Computed values

SrClI in C2/m by r²SCAN+D3(BJ) → ⟨dNN⟩ (Sr site, 3-fold coordination) 2.884 Å
Sr₂ZnO₂Cl₂ in C2/m by r²SCAN+rVV10 → ⟨dNN⟩ (Sr site, 3-fold coordination) 2.419 Å